{"compound": "gas-phase dissociative electron attachment e⁻ + GaHEt2 → GaHEt + C2H5⁻", "method": "PBE0-D3(BJ)//ωB97X-D3(BJ)", "remark": "not checked against measurements", "thermochemical onset at 0 K [eV]": 3.25}
{"compound": "gas-phase dissociative ionization e⁻ + Ni(CO)2(NCMe) → Ni(CO)2⁺ + MeCN + 2 e⁻", "system": "NCMe: acetonitrile", "method": "PBE0-D3(BJ)//ωB97X-D3(BJ)", "remark": "not checked against measurements; the double hybrid and the other functionals disagree", "thermochemical onset at 0 K [eV]": 8.51}
{"compound": "gas-phase dissociative ionization e⁻ + InBr3(NHMe2) → InBr3⁺ + HNMe2 + 2 e⁻", "method": "r2SCAN-D4//ωB97X-D3(BJ)", "remark": "not checked against measurements", "thermochemical onset at 0 K [eV]": 11.42}
{"compound": "gas-phase negative ion formation via e⁻ + CHF2CF2CHF2 → CHF2CF2CF2⁻ + H", "system": "parent molecule: 1,1,2,2,3,3-hexafluoropropane", "method": "PBE0-D3(BJ)//ωB97X-D3(BJ)", "remark": "not checked against measurements", "thermochemical onset at 0 K [eV]": 2.51}
{"compound": "electron-attachment-induced cleavage of vapor-phase TiHF2 into neutral TiF2 and the atomic hydrogen anion", "method": "B2GP-PLYP-D3(BJ)//ωB97X-D3(BJ)", "remark": "not checked against measurements", "thermochemical onset at 0 K [eV]": 2.17}
{"compound": "electron-induced dipolar dissociation of gaseous CF3OH into CF3O⁻ and H⁺", "system": "parent molecule: trifluoromethanol", "method": "B2GP-PLYP-D3(BJ)//ωB97X-D3(BJ)", "remark": "not checked against measurements", "thermochemical onset at 0 K [eV]": 14.04}
{"compound": "gas-phase dissociative electron attachment e⁻ + GeH2(py) → GeH(py)⁻ + H", "system": "py: pyridine", "method": "B2GP-PLYP-D3(BJ)//ωB97X-D3(BJ)", "remark": "not checked against measurements", "thermochemical onset at 0 K [eV]": 2.24}
{"compound": "the gas-phase dissociative ionization e⁻ + EtCOOH → CH3CH2CO2 + H⁺ + 2 e⁻", "system": "parent molecule: propionic acid", "method": "ωB97M-V//ωB97X-D3(BJ)", "thermochemical onset at 0 K [eV]": 18.15}